First-principles data

1. quartz (O2Si) in P3221, Au_i center, net spin 0 μB at charge +1 and 1 μB at charge 0: r2SCAN (remark: one charge is never the lowest (negative U); the carrier changes its orbital on the way; such barriers missed their lab check, and real ones can be far lower) non-radiative electron-capture barrier by Marcus theory, starting from charge state +1 0.06 eV, E_b,p (classical, CC diagram, q = 0 before capture) 1.69 eV, Marcus hole-capture barrier, q = 0 0.79 eV
2. gaseous SF4Br⁻, singlet, anion of: bromotetrafluorosulfur: ωB97X-D3(BJ) minimum center–ligand bond length r(S–F) 1.569 Å, longest center-to-ligand S–F distance 1.693 Å, S–Br interatomic distance 2.736 Å, smallest Br–S–F valence angle 84 deg, largest angle subtended at S by Br and F 177 deg, minimum bond angle θ(F–S–F) 87 deg
3. amorphous InGaZnO4 (cooled at 270 K/ps), In atom (bonded to 4 O at 2.04 to 2.08 Å), defect-free, quenched sample 5: r2SCAN with semicore states (remark: such values missed their lab check, which had only other elements; a learned potential made the glass) ¹¹⁵In nuclear quadrupole coupling constant (C_Q) -305 MHz
4. conversion of the ring species cyclo[C(CH2CH3)CH2CH2CH2CH2CH]* to cyclo[C(CH2CH3)CH2CH2CH2CHCH]* with release of H* onto Mo(111): RPBE//rev-vdW-DF2 (remark: the reactant is unbound in this method, so this means little) activation energy from the adsorbed reactant 0.21 eV
5. one calcium atom on free-standing monolayer 1H-MoS2 with oxygen in place of one sulfur of the upper face: HSE06+rVV10 on r2SCAN+rVV10 geometries (remark: not checked against measurements; assumes that the spin changes freely) through-layer migration barrier for an atom landing on the upper face, relative to its landing site 6.11 eV, out-of-plane diffusion barrier across the sheet from the bottom side, from the landing site 5.19 eV
6. hydroxyl-covered monoclinic HfO2(-111) with OH densities of 2.3 nm⁻² (terminal) and 2.3 nm⁻² (bridging), C atom (bonded to 3 H and Si; one of 6 alike) of intact adsorbed SiMe3(NHSiMe3), coverage 0.76 per nm²: PBEsol ΔSCF on r2SCAN+rVV10 geometries (remark: its lab check passed, but had no case like this) BE(C 1s) relative to E_vac of the surface prior to adsorption (single-line experimental calibration) 289.31 eV
7. wurtzite AlN with Mg on 16.7% of the cation sites and Zr on 16.7% of the cation sites, (0001) film at 0% biaxial strain, one quasi-random Al32Mg8Zr8N48 cell: PBEsol (remark: the same calculation in r2SCAN+rVV10 missed its lab check) thickness-mode electromechanical coupling coefficient kt² 19.7 %
8. gaseous CuC10H17N2 in the saturated vapor over solid Cu2(C10H17N2)2 (C10H17N2 has SMILES CC1(C)CC2CC(C)(C)[N-]C2=N1), molecular crystal, space group Pbca, 4 formula units per primitive cell: PBE0-D4//rev-vdW-DF2 (remark: the same calculation in rev-vdW-DF2 missed its lab check on differences between like compounds; melting and decomposition are ignored; this method overstates metal-organics' vapor pressures, on average over tenfold) mole fraction in the saturated vapor at a total pressure of 1 Torr 6.7e-23
9. SiF3I* → SiF3* + I* on the Si/Ti-terminated C54-TiSi2(131) surface (lattice parameters a < b < c): rev-vdW-DF2 (remark: this method missed its lab check) activation energy from the adsorbed reactant 0.12 eV, transition-state level on the energy profile, with the gas-phase reactant as zero -0.75 eV
10. Al2O3 in R-3c, corundum-type structure, in shear on (0001) along [1-100], other stresses relaxed: PBEsol shear component of the Cauchy stress at an imposed shear strain of 18.8% 17.3 GPa, shear component of the Cauchy stress at an imposed shear strain of 21% 17.1 GPa, shear component of the Cauchy stress at an imposed shear strain of 24.5% 16.0 GPa
11. amorphous multicomponent oxide with In, Ga and Zn cations in a mole ratio of 2:1:2, Ga atom (bonded to 5 O; 3.52 Å from the defect) at an O vacancy holding one H (charge -1; as H on metal; the missing O was bonded to 1 In, 1 Ga and 1 Zn; nearest metals Ga at 1.9 Å, Zn at 1.9 Å, In at 2.2 Å, In at 3.5 Å and Ga at 3.5 Å): HSE06 on r2SCAN geometries (remark: such values missed their lab check; a learned potential made the glass; it may ionize in a larger cell; metals trap two of the electrons, and in HSE06 such forms are almost never as stable as charge +1) ⁷¹Ga quadrupolar coupling constant C_Q 11.8 MHz
12. the reaction CHNC* → CH* + CN* on Ru(10-11): harmonic transition-state theory on optB88-vdW//rev-vdW-DF2 (remark: the same calculation in rev-vdW-DF2 missed its lab check on barriers) decadic logarithm of the forward rate coefficient in s⁻¹ at 200 °C 10.0, decadic logarithm of the forward rate coefficient in s⁻¹ at 300 °C 10.6, decadic logarithm of the forward rate coefficient in s⁻¹ at 400 °C 11.0, log10 of the site-normalized backward rate constant in s⁻¹ at unit coverages, 300 °C -3.1
13. H-covered Si(110), reaction Si2H6(g) + H* → Si2H5* + H2(g) (exchange with a surface group; the molecule's Si atom gives one of its own H atoms to the leaving group, and takes the surface's) at a surface Si atom, 1.25 nm² cell: rev-vdW-DF2//r2SCAN+rVV10 (remark: not checked against measurements) activation barrier relative to the adsorbed state 2.02 eV, energy of the transition state above the separated reactants 1.78 eV, energy barrier of the reverse surface reaction, from adsorbed products 2.10 eV, overall energy barrier including desorption (largest rise from any state to a later one) 2.02 eV
14. amorphous multicomponent oxide with In, Ga and Zn cations in a mole ratio of 1:3:2, O atom (bonded to 2 In, 1 Ga and 1 Zn at 1.87 to 2.36 Å), defect-free, quenched sample 5: r2SCAN (remark: such values missed their lab check; a learned potential made the glass) ¹⁷O QCC (C_Q) -2.84 MHz, η_Q 0.68
15. wurtzite AlN in P63mc, diffusion of the Sc_Al-V_Al complex, path: the lowest for long-range travel within one plane, charge -3: r2SCAN (remark: a rival form or path lies close; not checked against measurements) migration barrier at a hydrostatic volumetric strain of -1.5% 2.488 eV, migration barrier at a hydrostatic volumetric strain of +1.5% 2.520 eV, E_m at -2% biaxial (001) in-plane strain 2.156 eV, E_m at +2% biaxial (001) in-plane strain 2.826 eV, activation energy for migration in the most favorable orientation, uniaxially stressed along [100] to -1% strain 2.344 eV, activation energy for migration in the most favorable orientation, uniaxially stressed along [100] to +1% strain 2.519 eV
16. gaseous tetrakis(dimethylamido)titanium (Ti(NMe2)4), Ti atom (bonded to 4 N), isolated molecule: RPBE ΔSCF on r2SCAN+rVV10 geometries (remark: its calibration, in a metal, may not carry over; less sure for a transition metal in a compound) Ti 2p3/2 core-electron binding energy (CEBE) relative to vacuum after calibration to a single measured line 460.40 eV
17. hydroxylated monoclinic ZrO2(-111), with 4.5 bridging OH per nm², reaction OH* + aniline → NHPh* + H2O, 1.33 nm² cell: optB88-vdW//r2SCAN+rVV10 (remark: r2SCAN+rVV10 missed its lab check on barriers) saddle-point energy relative to the isolated reactants -1.12 eV
18. BMe3 adsorbed on bare Ir(111), coverage 0.98 per nm², intact: r2SCAN+rVV10 (remark: this method missed its lab check; at best metastable, as a reacted form is lower in r2SCAN+rVV10) ΔE_ads (negative means binding) -0.60 eV
19. wurtzite ZnO (11-20) slab model (space group P63mc, 10 cation layers, no substrate), with 1 HF taken up on each face per 29 Å² cell: r2SCAN+rVV10 (remark: not checked against measurements) avg. bond length (cation layer no. 1 from the surface, top/bottom avg.) 1.924 Å, avg. bond length (cation layer no. 2 from the surface, top/bottom avg.) 1.969 Å, avg. bond length (cation layer no. 3 from the surface, top/bottom avg.) 1.970 Å, avg. bond length (cation layer no. 4 from the surface, top/bottom avg.) 1.970 Å, avg. bond length (cation layer no. 5 from the surface, top/bottom avg.) 1.969 Å
20. adsorbate-free Ta(110), reaction Ru(dmbd)(CO)3 → Ru(dmbd)(CO)2* + CO* (dissociative adsorption; dmbd = 2,3-dimethylbutadiene), 1.23 nm² cell: r2SCAN+rVV10 q_Bader of the reacting Ru atom at the TS 0.59 e, q_Bader of the reacting C atom at the TS -0.08 e
21. S_Pt point defect in suspended monolayer 1T-PtS2: HSE06 (remark: a charge is only barely stable) stable charge state at midgap Fermi level 0.00 e, most positive stable charge state 1 e, lower end of the range of stable charges -1 e
22. loss of one H atom from adsorbed NCH2CH2N to the Al/Ni-terminated NiAl(110) surface, leaving NCH2CHN* and H*: rev-vdW-DF2 stretched C-H bond length in the TS geometry (bond breaking) 1.63 Å, imaginary frequency of the transition state (magnitude, rigid slab) 787 1/cm, q_ads(TS), net Bader charge -2.70 e, ΔZPE‡ (forward) -0.17 eV
23. amorphous multicomponent oxide with In, Ga and Zn cations in a mole ratio of 1:1:2, O atom (bonded to 1 In and 3 Zn; 2.58 Å from the defect) at an O vacancy holding one H (charge -1; as H on metal; the missing O was bonded to 2 In and 2 Zn; nearest metals Zn at 1.6 Å, In at 1.9 Å, Zn at 2.3 Å, In at 2.8 Å and Zn at 3.5 Å): r2SCAN (remark: such values missed their lab check; a learned potential made the glass; metals trap two of the electrons, and in HSE06 such forms are almost never as stable as charge +1; the sign means little, as η is near 1) ¹⁷O QCC (C_Q) -1.87 MHz, η_Q 0.93
24. amorphous Si3N4 with 4.3 NH2 and 4.3 NH per nm², reaction N-H* + GeCl4 → N-GeCl3* + HCl, 1.16 nm² cell, gas at 10 Pa: transition-state theory on HSE06-D3(BJ)//r2SCAN+rVV10 (remark: r2SCAN+rVV10 missed its lab check on sticking probabilities; includes a surface proton's move; its edge-sharing tetrahedra may be unusually reactive; one patch of a glass that a learned potential made; the adsorbed by-product has given its proton to another atom; the slab has a lower form) log10 of the net turnover frequency in s⁻¹ at 150 °C, neglecting competing reactions 3.1, log10 of the net turnover frequency in s⁻¹ at 250 °C, neglecting competing reactions 3.5, log10 of the net turnover frequency in s⁻¹ at 350 °C, neglecting competing reactions 2.9, log10 of the net turnover frequency in s⁻¹ at 450 °C, neglecting competing reactions 2.4
25. amorphous In-Zn mixed oxide with a molar In-to-Zn ratio of 1:2, In atom (neighbours O at 2.13, 2.15, 2.18, 2.19 and 2.46 Å; H at 1.86 Å; nearest metal Zn at 3.10 Å; 1.86 Å from the defect) at interstitial H (charge -1; as H on metal; nearest metals In at 1.9 Å, In at 1.9 Å, In at 3.1 Å, Zn at 3.1 Å and Zn at 3.2 Å): LAK on r2SCAN geometries (remark: such values missed their lab check, which had only other elements; a learned potential made the glass; usually not the lowest form at this charge) ¹¹⁵In nuclear quadrupole coupling constant (C_Q) 203 MHz, η_Q 0.29
26. lone ruthenium adatom on monolayer MoS2: HSE06//r2SCAN+rVV10 (remark: the same calculation in r2SCAN+rVV10 missed its lab check on barriers) E_d (hopping, easiest direction) 0.858 eV
27. HfCl4/W2N(001) (clean surface, tetragonal β-Mo2N-type phase), coverage 0.68 per nm², intact: r2SCAN+rVV10 (remark: the surface is metastable, as it has a lower form) net Bader charge of the adsorbate -0.79 e, change in work function on adsorption (ΔΦ) 0.00 eV
28. the gas-phase reaction [SnMe2]2 → 2 SnMe2: a collision-limit estimate on CCSD(T)//PBE0-D3(BJ) (remark: not checked against measurements) upper-limit estimate of log10(k_∞ / s⁻¹) at T = 200 °C 4.6, upper-limit estimate of log10(k_∞ / s⁻¹) at T = 300 °C 6.9, upper-limit estimate of log10(k_∞ / s⁻¹) at T = 400 °C 8.6
29. gas-phase dissociative electron attachment e⁻ + ZnCl(OiPr) → ZnCl + OiPr⁻: CCSD(T)//ωB97X-D3(BJ) (remark: not checked against measurements) thermochemical threshold at 0 K 2.05 eV
30. gas-phase oxidative insertion of Ru(tmm)(CO)2 into CH3OH to form RuH(CH3O)(tmm)(CO)2, tmm: trimethylenemethane: r2SCAN-D4//ωB97X-D3(BJ) (remark: the same calculation in ωB97M-V missed its lab check on activation energies) enthalpy barrier at 298 K with respect to the free reactants on the singlet potential energy surface 64.5 kJ/mol